Computed values

Within r²SCAN+D3(BJ), In$_{3}$Ga$_{2}$AlP$_{6}$ (space group C2) is found to have a hole mass (harmonic mean over directions) of 0.235 m_e.